Formula; Case; Method; Remark; Reactant complex energy with respect to the isolated molecule and the empty glass [eV]
hydrogenated amorphous silicon carbonitride (SiCN:H) with 39% H (modelled as Si36N22C28H54); reaction Si-CH3 + HCl → Si-Cl + CH4 of one molecule with one Si-CH3 bond, at one 1.87 Å bond picked as typical, with the attacked Si bonded to 1 H and 3 C, and the leaving C to 3 H and 1 Si at angles of 105°, 113° and 114° to the bond; rev-vdW-DF2 on r2SCAN+rVV10 geometries; "not checked against measurements; the glass is a bond-switching model"; -0.60